Computed values

A neutral missing Al atom in AlAs₂Ga₂P (space group P3m1, No. 156) (24-atom cell, from the pure elements) was studied in GGA-PBEsol (remark: doubtful), where its formation enthalpy equals 3.53 eV.
A neutral Ga interstitial in In3GaN4 (space group P3m1) (32-atom cell, from the pure elements) was studied in GGA-PBE, where its formation enthalpy equals 4.63 eV.
Within PET-MAD-S 1.6 (machine-learned potential), a neutral Si vacancy (site 9 of 9) in GeSi9 (space group Cm) (30-atom cell, Si-rich) is found to have a formation enthalpy of 3.90 eV.
Within GGA-PBEsol, neutral H at an interstitial site in GeInO₇ScSi (space group P1, No. 1) (33-atom cell, from the pure elements) is found to have a formation enthalpy of 1.20 eV.
A neutral missing O atom (site 3 of 4) in ordered Sn₀.₅Si₀.₅O₂ (space group Pc, No. 7) (24-atom cell, from the pure elements) was studied in SevenNet-0 (machine-learned potential), where its formation enthalpy equals 3.97 eV.
Within r2SCAN+rVV10, the neutral C self-interstitial in C₆Si₅Sn (space group C2, No. 5) (36-atom cell, from the pure elements) (remark: doubtful: it includes the strain energy of another functional's geometry) is found to have a formation enthalpy of 5.69 eV.
Within r²SCAN, a neutral missing Al atom (site 1 of 2) in Al₄Ni₃ (space group P1̄, No. 2) (35-atom cell, Al-rich) (remark: doubtful: it includes the strain energy of another functional's geometry) is found to have a formation enthalpy of 2.58 eV.
A neutral Ga vacancy in GaAl7 (space group Cmmm) (32-atom cell, Ga-rich) was studied in GGA-PBEsol, where its formation enthalpy equals 0.61 eV.
Within GGA-PBEsol, a neutral vacancy (site 2 of 2) in 4H-Ge (32-atom cell, from the pure elements) (remark: doubtful: it includes the strain energy of another functional's geometry) is found to have a formation enthalpy of 2.15 eV.
Within GGA-PBEsol, a neutral O vacancy in MgCaO2 (space group R-3m) (28-atom cell, from the pure elements) is found to have a formation enthalpy of 6.77 eV.
Within PET-OMat-S (machine-learned potential), a neutral missing S atom (site 1 of 3) in NbS₃SeSn (space group P3m1, No. 156) (24-atom cell, from the pure elements) (remark: doubtful: it includes the strain energy of another functional's geometry) is found to have a formation enthalpy of 1.27 eV.
Within rev-vdW-DF2, a neutral missing Zr atom (site 1 of 4) in C₂HfN₃Zr₄ (space group Cm, No. 8) (30-atom cell, from the pure elements) (remark: doubtful: it includes the strain energy of another functional's geometry) is found to have a formation enthalpy of 5.71 eV.
Within SevenNet-0 (machine-learned potential), a neutral Mg vacancy (site 2 of 3) in Mg5ZnS6 (space group Cmmm) (24-atom cell, from the pure elements) is found to have a formation enthalpy of 4.64 eV.
Within r²SCAN, neutral W on the Mo site (site 3 of 3) in ordered W₀.₃₇₅Mo₀.₆₂₅N (space group Cm, No. 8) (32-atom cell, from the pure elements) is found to have a formation enthalpy of 0.51 eV.
A neutral missing W atom in CMoW (space group P3m1, No. 156) (27-atom cell, from the pure elements) was studied in GGA-PBEsol, where its formation enthalpy equals 2.32 eV.
Within PET-OMAD-S (machine-learned potential), neutral Ga on the Cu site in stannite-type CuGaS₄Zn₂ (32-atom cell, from the pure elements) is found to have a formation enthalpy of 1.85 eV.